Calculated properties

With ωB97M-V/SMD//B3LYP-D4 with no outer waters, we obtain for aqueous [In(NH3)(OH)(H2O)4]²⁺ (octahedral, singlet) an E$_{HOMO}$ of -10.887 eV, a lowest unoccupied MO energy (orbital may be spatially diffuse) of -0.025 eV, a continuum solvation free energy ΔG$_{solv}$ of -971.5 kJ mol⁻¹ and a dipole moment about the center of mass of 9.27 D.

Calculations on [Pt(C$_{2}$H$_{4}$NO$_{2}$)(H$_{2}$O)$_{2}$]+ in water (square planar, singlet, ligand bound by 1 amine N and 1 carboxyl O; ligand, in any protonation state: glycinate) with ωB97M-V/SMD//B3LYP-D4 with no outer waters yield an E$_{HOMO}$ of -9.809 eV, a lowest unoccupied MO energy (orbital may be spatially diffuse) of 0.497 eV, a continuum solvation free energy ΔG$_{solv}$ of -379.4 kJ mol⁻¹ and a dipole moment about the center of mass of 14.95 D.

With ωB97M-V/SMD//B3LYP-D4 with no outer waters, we obtain for aqueous C6H4O2²⁻ (singlet; ligand, in any protonation state: catecholate) an E$_{HOMO}$ of -6.271 eV, a lowest unoccupied MO energy (orbital may be spatially diffuse) of 1.374 eV, a continuum solvation free energy ΔG$_{solv}$ of -926.7 kJ mol⁻¹ and a dipole moment about the center of mass of 12.17 D.

Calculations on [Ce(H$_{2}$PO$_{4}$)(H$_{2}$O)$_{8}$]3+ in water (tricapped trigonal prismatic, singlet, ligand bound by 1 phosphoryl O, protonated at phosphoryl O ×2; ligand, in any protonation state: phosphate) with ωB97M-V/SMD//B3LYP-D4 with no outer waters yield an E$_{HOMO}$ of -11.422 eV, a lowest unoccupied MO energy (orbital may be spatially diffuse) of -3.204 eV, a continuum solvation free energy ΔG$_{solv}$ of -1879.8 kJ mol⁻¹ and a dipole moment about the center of mass of 24.53 D.

Calculations on the aqueous species Ni(C$_{6}$H$_{4}$O$_{2}$)$_{2}$(H$_{2}$O)$_{2}$²⁻ (octahedral, triplet, ligand bound by 4 phenolic O; ligand, in any protonation state: catecholate) with ωB97M-V/SMD//B3LYP-D4 with no outer waters yield an E$_{HOMO}$ of -6.760 eV, a lowest unoccupied MO energy (orbital may be spatially diffuse) of 0.888 eV, a continuum solvation free energy ΔG$_{solv}$ of -770.4 kJ mol⁻¹ and a dipole moment about the center of mass of 4.89 D.

Calculations on [Ni(CHO$_{2}$)(H$_{2}$O)$_{5}$]+ in water (octahedral, triplet, ligand bound by 1 carboxyl O; ligand, in any protonation state: formate) with ωB97M-V/SMD//B3LYP-D4 with no outer waters yield an E$_{HOMO}$ of -10.245 eV, a lowest unoccupied MO energy (orbital may be spatially diffuse) of 0.496 eV, a continuum solvation free energy ΔG$_{solv}$ of -356.2 kJ mol⁻¹ and a dipole moment about the center of mass of 12.45 D.

With ωB97M-V/SMD//B3LYP-D4 with no outer waters, we obtain for the aqueous species Ga(NO$_{2}$)(H$_{2}$O)$_{5}$²⁺ (octahedral, singlet, ligand bound by 1 O; ligand, in any protonation state: nitrite) an E$_{HOMO}$ of -10.164 eV, a lowest unoccupied MO energy (orbital may be spatially diffuse) of 0.198 eV, a continuum solvation free energy ΔG$_{solv}$ of -1077.5 kJ mol⁻¹ and a dipole moment about the center of mass of 20.74 D.

Calculations on the aqueous species Sn(C$_{3}$H$_{4}$N$_{2}$)(H$_{2}$O)$_{3}$²⁺ (distorted seesaw, singlet, ligand bound by 1 ring N, protonated at ring N; ligand, in any protonation state: pyrazole) with ωB97M-V/SMD//B3LYP-D4 with no outer waters yield an E$_{HOMO}$ of -10.158 eV, a lowest unoccupied MO energy (orbital may be spatially diffuse) of 0.211 eV, a continuum solvation free energy ΔG$_{solv}$ of -876.1 kJ mol⁻¹ and a dipole moment about the center of mass of 10.15 D.

With ωB97M-V/SMD//B3LYP-D4 with no outer waters, we obtain for the aqueous species Co(C$_{3}$H$_{4}$N$_{2}$)$_{2}$(H$_{2}$O)$_{4}$²⁺ (octahedral, quartet, ligand bound by 2 ring N, protonated at ring N ×2; ligand, in any protonation state: pyrazole) an E$_{HOMO}$ of -9.665 eV, a lowest unoccupied MO energy (orbital may be spatially diffuse) of 0.416 eV, a continuum solvation free energy ΔG$_{solv}$ of -788.2 kJ mol⁻¹ and a dipole moment about the center of mass of 13.63 D.

Calculations on aqueous [TiO(CH4N2O)(OH)2(H2O)2] (distorted octahedral, singlet, ligand bound by 1 carbonyl O; ligand, in any protonation state: urea) with ωB97M-V/SMD//B3LYP-D4 with no outer waters yield an E$_{HOMO}$ of -10.287 eV, a lowest unoccupied MO energy (orbital may be spatially diffuse) of 0.641 eV, a continuum solvation free energy ΔG$_{solv}$ of -218.8 kJ mol⁻¹ and an electric dipole moment (μ) of 17.24 D.

Calculations on aqueous [Ce(C2H5O7P2)(OH)(H2O)5]⁻ (square antiprismatic, doublet, ligand bound by 2 phosphoryl O, protonated at alcohol O and phosphoryl O; ligand, in any protonation state: 1-hydroxyethane-1,1-diphosphonate) with ωB97M-V/SMD//B3LYP-D4 with no outer waters yield an E$_{HOMO}$ of -8.291 eV, a lowest unoccupied MO energy (orbital may be spatially diffuse) of 0.498 eV, a continuum solvation free energy ΔG$_{solv}$ of -469.9 kJ mol⁻¹ and a dipole moment about the center of mass of 20.13 D.

Calculations on [Hf(CHO$_{2}$)(OH)$_{3}$(H$_{2}$O)$_{2}$] in water (distorted octahedral, singlet, ligand bound by 1 carboxyl O; ligand, in any protonation state: formate) with ωB97M-V/SMD//B3LYP-D4 with no outer waters yield an E$_{HOMO}$ of -10.656 eV, a lowest unoccupied MO energy (orbital may be spatially diffuse) of 0.674 eV, a continuum solvation free energy ΔG$_{solv}$ of -161.8 kJ mol⁻¹ and an electric dipole moment (μ) of 10.94 D.